Computed values

We ran transition-state theory on HSE06-D3(BJ)//r2SCAN+rVV10 on the reaction O-AlCl2* + OH → O-AlCl(OH)* + Cl (ligand's substitution by a radical; following O-H* + AlCl3 → O-AlCl2* + HCl; the grafted Al is bonded to one O and one OH of the surface) on (101) surface of α-cristobalite SiO₂ with 4.9 Q³ silanols per nm² (slab area 1.63 nm² per cell) (remark: not checked against measurements; an electron probably moves on adsorption; the products lie above the transition state; the surface has already gained unpaired spins) and found that its base-10 logarithm of the forward reaction rate constant (s⁻¹) from the adsorbed complex at 100 °C is 8.8, its base-10 logarithm of the forward reaction rate constant (s⁻¹) from the adsorbed complex at 200 °C is 9.6, its base-10 logarithm of the forward reaction rate constant (s⁻¹) from the adsorbed complex at 300 °C is 10.1 and its base-10 logarithm of the forward reaction rate constant (s⁻¹) from the adsorbed complex at 400 °C is 10.4. We ran transition-state theory on HSE06-D3(BJ)//r2SCAN+rVV10 on the reaction Si-H* + SiCl4 → Si-SiCl3* + HCl (ligand exchange on a hydrogen-ended surface) on H-terminated Si(100)-(2×1) with one H per dimer atom (periodic surface cell, 1.18 nm²) (remark: not checked against measurements) and found that its log10 of the surface reaction rate constant in s⁻¹, starting from the adsorbed state, at 300 °C is -4.0 and its log10 of the surface reaction rate constant in s⁻¹, starting from the adsorbed state, at 400 °C is -1.5. When the etch step *RhBr + *Br → RhBr2(g) (the Rh is an adatom, and takes Br from the terrace) on Rh(111) with 1.0×10¹⁴ Br/cm² on its terrace (0.99 nm^2 surface supercell) is calculated with transition-state theory on rev-vdW-DF2//r2SCAN+rVV10 (remark: not checked against measurements; its electronic state is in doubt; r2SCAN+rVV10's magnetism here may be an artefact; the products lie above the transition state; the saddle may be that of another motion), the log10(k/s⁻¹) for barrier crossing at 25 °C is 9.8, the log10(k/s⁻¹) for barrier crossing at 250 °C is 10.9 and the log10(k/s⁻¹) for barrier crossing at 600 °C is 11.5. When the reaction O-H* + Ti(OiPr)4 → O-Ti(OiPr)3* + iPrOH (first ligand exchange) on anatase TiO₂(001) ALD starting surface with 4.7 terminal hydroxyls (OH) per nm² (periodic surface cell, 1.28 nm²) is calculated with transition-state theory on ωB97M-V//r2SCAN+rVV10 (remark: r2SCAN+rVV10 missed its lab check on barriers; a barrierless path may exist; a lower path may exist; the products lie above the transition state), the log10 of the surface reaction rate constant in s⁻¹, starting from the adsorbed state, at 100 °C is 10.9, the log10 of the surface reaction rate constant in s⁻¹, starting from the adsorbed state, at 200 °C is 11.3, the log10 of the surface reaction rate constant in s⁻¹, starting from the adsorbed state, at 300 °C is 11.5 and the log10 of the surface reaction rate constant in s⁻¹, starting from the adsorbed state, at 400 °C is 11.6. When the etch step *ReCl3 + *Cl → ReCl4(g) (the Re is an adatom, and takes Cl from the terrace) on Re(0001) with 3.8 Cl per nm² on its terrace (1.05 nm² cell) is calculated with transition-state theory on r2SCAN+rVV10 (remark: not checked against measurements; a higher saddle may lie on the way; a structure isn't fully relaxed; the path was followed in a higher electronic state; the products lie above the transition state), the log10(k/s⁻¹) for barrier crossing at 25 °C is 0.1, the log10(k/s⁻¹) for barrier crossing at 250 °C is 5.6 and the log10(k/s⁻¹) for barrier crossing at 600 °C is 8.6. When the reaction N-H* + SiH(NMe2)3 → N-Si(NMe2)3* + H2 (first ligand exchange) on (0001) surface of β-Si₃N₄ covered by 6.0 NH₂ and 6.0 NH per nm² (periodic surface cell, 1.50 nm²) is calculated with transition-state theory on ωB97M-V//r2SCAN+rVV10 with a CCSD(T) cluster correction (remark: r2SCAN+rVV10 missed its lab check on barriers), the log10 of the surface reaction rate constant in s⁻¹, starting from the adsorbed state, at 100 °C is -15.1, the log10 of the surface reaction rate constant in s⁻¹, starting from the adsorbed state, at 200 °C is -9.3, the log10 of the surface reaction rate constant in s⁻¹, starting from the adsorbed state, at 300 °C is -5.5 and the log10 of the surface reaction rate constant in s⁻¹, starting from the adsorbed state, at 400 °C is -2.8. When the reaction HfCl4 → HfCl3* + Cl* (dissociative adsorption) on clean α-Al₂O₃(0001) surface (periodic surface cell, 1.37 nm²) is calculated with transition-state theory on ωB97M-V//r2SCAN+rVV10 (remark: r2SCAN+rVV10 missed its lab check on barriers), the log10 of the surface reaction rate constant in s⁻¹, starting from the adsorbed state, at 100 °C is 7.9, the log10 of the surface reaction rate constant in s⁻¹, starting from the adsorbed state, at 200 °C is 8.9, the log10 of the surface reaction rate constant in s⁻¹, starting from the adsorbed state, at 300 °C is 9.6 and the log10 of the surface reaction rate constant in s⁻¹, starting from the adsorbed state, at 400 °C is 10.1. When the etch step *TiCl + *Cl → TiCl2(g) (the Ti is an adatom, and takes Cl from the terrace) on Ti(0001) with 5.1×10¹⁴ Cl/cm² on its terrace (1.19 nm^2 surface supercell) is calculated with transition-state theory on r2SCAN+rVV10 (remark: not checked against measurements; r2SCAN+rVV10's magnetism here may be an artefact; the products lie above the transition state; the saddle may be that of another motion), the log10(k/s⁻¹) for barrier crossing at 25 °C is 8.4, the log10(k/s⁻¹) for barrier crossing at 250 °C is 10.0 and the log10(k/s⁻¹) for barrier crossing at 600 °C is 10.9. We ran transition-state theory on r2SCAN+rVV10 on the reaction Si3H8(g) → SiH(SiH3)2* + H* (dissociative adsorption) at neighbouring atoms of two dimers in one row (bare Ge and bare Ge) on clean Si(001)-2×1 (2.36 nm² cell) (remark: this method missed its lab check on barriers; a state with two lone dangling bonds may have a lower, spin-polarized form) and found that its log10 of the surface reaction rate constant in s⁻¹, starting from the adsorbed state, at 800 °C is 10.0 and its log10 of the surface reaction rate constant in s⁻¹, starting from the adsorbed state, at 1000 °C is 10.4. We ran transition-state theory on rev-vdW-DF2//r2SCAN+rVV10 on the ligand transfer F* + Si(CH3)4 → CH3* + SiF(CH3)3, which hands CH3 to a top Hf atom (originally bonded to 6 F) on HfF4(100) (1.52 nm² cell) (remark: r2SCAN+rVV10 missed its lab check on barriers) and found that its log10 of the surface reaction rate constant in s⁻¹ at 150 °C, from the adsorbed state is -4.7, its log10 of the surface reaction rate constant in s⁻¹ at 250 °C, from the adsorbed state is -1.6 and its log10 of the surface reaction rate constant in s⁻¹ at 350 °C, from the adsorbed state is 0.6. We ran transition-state theory on r2SCAN+rVV10 on the reaction H* + H* → H2(g) (recombinative desorption) at neighbouring atoms of two dimers in one row (Si-H and C-H) on hydrogen-covered silicon (001) 2×1 surface (periodic surface cell, 2.36 nm²) (remark: this method missed its lab check on barriers) and found that its log10(k/s⁻¹) at 400 °C is -8.9, its log10(k/s⁻¹) at 600 °C is -3.7, its log10(k/s⁻¹) at 800 °C is -0.5 and its log10(k/s⁻¹) at 1000 °C is 1.8. When the etch step (*Ge)(*GeH)2GeH + H2O(g) + NH3(g) → (*Ge)(*GeH)2Ge(OH) + H2(g) + NH3(g) (H2O replacing H, with NH3 as the proton's relay) on Ge(110), with one H on each top Ge atom (1.36 nm² cell) is calculated with transition-state theory on rev-vdW-DF2//r2SCAN+rVV10 (remark: r2SCAN+rVV10 missed its lab check on barriers), the log10 k (k in s⁻¹, reaction from the adsorbed state, 25 °C) is -12.2, the log10 k (k in s⁻¹, reaction from the adsorbed state, 250 °C) is -2.8 and the log10 k (k in s⁻¹, reaction from the adsorbed state, 600 °C) is 2.2. We ran transition-state theory on ωB97M-V//r2SCAN+rVV10 on the reaction O-H* + InCl3 → O-InCl2* + HCl (first ligand exchange) on hydroxylated rutile SnO₂(110) (4.7 terminal OH nm⁻², 4.7 bridging OH nm⁻²) (periodic surface cell, 1.29 nm²) (remark: r2SCAN+rVV10 missed its lab check on barriers; other bonds change too; sensitive to the slab's thickness; the products lie above the transition state) and found that its log10 of the surface reaction rate constant in s⁻¹, starting from the adsorbed state, at 100 °C is -2.3, its log10 of the surface reaction rate constant in s⁻¹, starting from the adsorbed state, at 200 °C is 0.9, its log10 of the surface reaction rate constant in s⁻¹, starting from the adsorbed state, at 300 °C is 2.9 and its log10 of the surface reaction rate constant in s⁻¹, starting from the adsorbed state, at 400 °C is 4.3. We ran transition-state theory on HSE06-D3(BJ)//r2SCAN+rVV10 on the reaction BH3(g) → BH2* + H* (dissociative adsorption) at the two atoms of one dimer (bare Si and bare Si) on clean Si(001)-2×1 having a lone arsenic atom in the subsurface position just under the site (periodic surface cell, 2.36 nm²) (remark: r2SCAN+rVV10 missed its lab check on barriers; its electronic state is in doubt) and found that its log10 of the surface reaction rate constant in s⁻¹, starting from the adsorbed state, at 400 °C is 11.7, its log10 of the surface reaction rate constant in s⁻¹, starting from the adsorbed state, at 600 °C is 12.1, its log10 of the surface reaction rate constant in s⁻¹, starting from the adsorbed state, at 800 °C is 12.3 and its log10 of the surface reaction rate constant in s⁻¹, starting from the adsorbed state, at 1000 °C is 12.4. We ran transition-state theory on rev-vdW-DF2//r2SCAN+rVV10 on the reaction Ge2H6(g) → GeH3* + GeH3* (dissociative adsorption; GeH3 goes to the Ga atom and GeH3 to the Si atom) at the two atoms of one dimer (bare Si and bare Ga) on otherwise H-saturated Si(001)(2×1) (periodic surface cell, 2.36 nm²) (remark: r2SCAN+rVV10 missed its lab check on barriers) and found that its log10 of the surface reaction rate constant in s⁻¹, starting from the adsorbed state, at 800 °C is 10.4 and its log10 of the surface reaction rate constant in s⁻¹, starting from the adsorbed state, at 1000 °C is 10.8. When the reaction Mg(C5H5)2(g) + NH2* → NH(MgC5H5)* + C5H6(g) (exchange with a surface group; the two bonds swap partners) at a surface Ga atom on otherwise bare In₀.₂₅Ga₀.₇₅N(10-10) (N-H at a neighbouring site, 1.39 nm² periodic surface cell) is calculated with transition-state theory on ωB97M-V//r2SCAN+rVV10 (remark: not checked against measurements; a higher saddle may lie on the way; a lower path may exist; crowded by its periodic images; one random arrangement of the alloy; the products lie above the transition state; the saddle covers only a later part of the step), the decadic logarithm of the kinetic constant in 1/s from the starting configuration of the reaction path at 700 °C is 4.2, the decadic logarithm of the kinetic constant in 1/s from the starting configuration of the reaction path at 900 °C is 5.8 and the decadic logarithm of the kinetic constant in 1/s from the starting configuration of the reaction path at 1100 °C is 6.9. When the reaction SiH2Cl2(g) → SiH2Cl* + Cl* (dissociative adsorption; SiH2Cl goes to the Sn atom and Cl to the Si atom) at the two atoms of one dimer (bare Si and bare Sn) on otherwise H-saturated Si(001)(2×1) (periodic surface cell, 2.36 nm²) is calculated with transition-state theory on rev-vdW-DF2//r2SCAN+rVV10 (remark: r2SCAN+rVV10 missed its lab check on barriers; a barrierless path may exist), the log10 of the surface reaction rate constant in s⁻¹, starting from the adsorbed state, at 800 °C is 9.9 and the log10 of the surface reaction rate constant in s⁻¹, starting from the adsorbed state, at 1000 °C is 10.2. When the reaction O-SiH2I* + H2O → O-SiH2(OH)* + HI (co-reactant's ligand exchange; following O-H* + SiH2I2 → O-SiH2I* + HI; the grafted Si is bonded to one O of the surface) on amorphous InGaZnO₄ surface with an OH density of 6.9 nm⁻² (periodic surface cell, 1.16 nm²) is calculated with transition-state theory on r2SCAN+rVV10 (remark: this method missed its lab check on barriers; a higher saddle may lie on the way; a lower path may exist; one patch of a glass that a learned potential made; the products lie above the transition state), the lg(k/s⁻¹), intermediate → TS, at 400 °C is 6.4. We ran transition-state theory on HSE06-D3(BJ)//r2SCAN+rVV10 on the reaction AlCH3(g) + NH2* → NH(AlH(CH3))* (insertion in a surface bond) at a surface Ga atom on otherwise H-covered GaN(0001) (H on three top atoms in four, a neighbouring Ga bears H, 1.05 nm² cell) (remark: not checked against measurements; a higher saddle may lie on the way; the surface rearranged as it relaxed) and found that its log10 of the surface reaction rate constant in s⁻¹, starting from the adsorbed state, at 700 °C is 2.5, its log10 of the surface reaction rate constant in s⁻¹, starting from the adsorbed state, at 900 °C is 4.3 and its log10 of the surface reaction rate constant in s⁻¹, starting from the adsorbed state, at 1100 °C is 5.5. When the reaction H* + H* → H2(g) (recombinative desorption) at neighbouring atoms of two dimers in one row (Si-H and Si-H) on H-terminated Si(001)-(2×1) with one Sb atom in the nearest equivalent surface site not bonded to the reaction site (no Sb–H bond, A = 2.36 nm²) is calculated with transition-state theory on ωB97M-V//r2SCAN+rVV10 (remark: r2SCAN+rVV10 missed its lab check on barriers), the log10(k/s⁻¹) at 400 °C is -6.9, the log10(k/s⁻¹) at 600 °C is -2.0, the log10(k/s⁻¹) at 800 °C is 1.0 and the log10(k/s⁻¹) at 1000 °C is 3.1.